First-principles data

When AuHf₄Si₄ in C2/m is calculated with r2SCAN, the imaginary part of the dielectric constant due to interband transitions at 0.5 eV is 28, the imaginary part of the dielectric constant due to interband transitions at 0.75 eV is 34, the imaginary part of the dielectric constant due to interband transitions at 1 eV is 35, the imaginary part of the dielectric constant due to interband transitions at 1.25 eV is 32, the imaginary part of the dielectric constant due to interband transitions at 1.5 eV is 25 and the imaginary part of the dielectric constant due to interband transitions at 2 eV is 19.